Calculated properties

According to HSE06, Se replacing S (site 2 of 3) in Hf$_3$S$_8$Sr$_2$ in C2/m, No. 12 (1 in 16) has an a of 14.39 Å, a b lattice parameter of 7.623 Å, a c lattice constant of 6.477 Å, an average nearest-neighbor distance at the 2-coordinate dopant site of 2.614 Å and a change in average atomic volume of 0.657 %.
At the MGGAC level, Co replacing Cr (site 2 of 2) in Cr$_2$O$_8$SrY in I$\bar{4}$m2, No. 119 (1 in 6) (remark: doubtful: the run may have ended in a false, metastable or unconverged electronic or spin state) shows a density of states within about 0.4 eV of the Fermi energy of 0.262 states/eV per atom, an electron spin polarization in an energy window around E$_F$ of 73.76 %, a cell spin magnetic moment of 1.979 Bohr magnetons and a largest single-site spin moment (m$_{max}$) of 0.989 Bohr magnetons.
According to HSEsol, the (100) surface of SrCa2Ga2 in I4/mmm (7.3 Å film) has a calculated band gap of 0.0 eV.
According to r2SCAN, the (110) surface of HgSb2 in I41/amd (10.3 Å film) has an average nearest-neighbour interatomic distance of 2.894 Å, a slab thickness d between the centres of the outermost atoms of 8.406 Å and a min. internuclear distance of 2.857 Å.
According to r2SCAN, a 2D sheet of Hf$_2$S$_4$Se$_2$Zr in C2, No. 5 (1 layer) has an electron affinity (EA) of 5.1 eV.
At the PET-OMat-S (machine-learned potential) level, the (10-10) surface of Ca3NiIn3Ge2 in P-62m (12.6 Å film) shows a surface energy per unit area of 0.8 J/m^2.
At the LDA level, Sb substituting for V (next to 1 S and 5 Se) in Mo2V2S5Se3 in Pm (1 in 4) shows a density of states within about 0.4 eV of the Fermi energy of 0.500 states/eV per atom and a largest single-site spin moment (m$_{max}$) of 0.004 Bohr magnetons.
According to PBEsol, the neutral Ni vacancy (next to 5 Fe, 4 Ni and 3 Rh) in Fe$_4$Ni$_5$Rh$_4$ in P$\bar{1}$, No. 2 (26-atom cell, from the pure elements) has a ΔE$_f$ of 2.0 eV.
According to r²SCAN+rVV10, InNiPdY in F$\bar{4}$3m, No. 216 has an E$_f$ of -0.6 eV atom⁻¹.
At the HSE06 level, the (10-10) surface of CdHgS2 in R-3m (7.1 Å film) shows a calculated minimum direct band gap of 1.196 eV.
At the r2SCAN level, the ordered PdIn$_{0.75}$Al$_{0.25}$(110) surface in P4/mmm, No. 123 (8.9 Å film) shows a calculated band gap of 0.0 eV.
At the EV93 level, MgSc$_3$Zn in Cmcm, No. 63 shows a density of states within about 0.2 eV of the Fermi energy of 1.039 states/eV per atom.
At the HSE06 level, SZn in P3m1, No. 156 shows a calculated largest eigenvalue gap in the neighborhood of the Fermi level of 3.312 eV and a calculated HOMO-LUMO gap of 3.312 eV. As measured, SZn (zincblende, F-43m) has a band gap of 3.54 eV (300 K, direct).
According to LDA, S replacing N (site 3 of 6) in ordered Zr$_{0.5}$Ti$_{0.5}$N in P4mm, No. 99 (1 in 24) (remark: doubtful: it includes the strain energy of another functional's geometry) has a substitution energy of 3.8 eV.
According to r²SCAN+SOC, the neutral Sn vacancy (10-fold site) in Ni$_2$PtSn$_4$ in R$\bar{3}$m, No. 166 (28-atom cell, from the pure elements) (remark: doubtful: it includes the strain energy of another functional's geometry) has a ΔE$_f$ of 1.4 eV.
According to PBEsol, HgMgSe$_2$Te$_2$Zn$_2$ in Pm, No. 6 has a mass density of 5.752 g/cm³, an average nearest-neighbour interatomic distance of 2.552 Å, an a of 7.351 Å, a b lattice parameter of 4.279 Å, a c lattice constant of 7.445 Å and an angle between the a and c axes of the conventional cell of 108.6 degrees.